formula  space group  system  method  result
rhombohedral CrNbCSi  R3m  -  DFT-PBE  density of states N(E) averaged over approximately E_F ± 0.2 eV 0.867 states/eV per atom; mean Fermi velocity ⟨v_F⟩ 2.682 10⁵ m/s; DOS spin polarization near E_F -15.61 %; highest spin moment of any atom 0.501 Bohr magnetons
trigonal TaWS₂Se₂  P3m1  +1.5% biaxial strain in the (0001) plane  PBE+D3(BJ)  density of states N(E) averaged over approximately E_F ± 0.2 eV 0.432 states/eV per atom; energy difference ΔE with respect to the unstrained lattice 6.272 meV per atom; mean in-plane stress σ_∥ (positive = tensile) 3.554 GPa